Within DFT-r2SCAN, a Mo_Zr center in zircon-type ZrSiO4 is found to have a Bader charge of the Mo atom in charge state +2 of 2.92 e, a Bader charge of the Mo atom in charge state +1 of 2.70 e, a Bader charge of the Mo atom in charge state 0 of 2.42 e and a Bader charge of the Mo atom in charge state -1 of 2.03 e.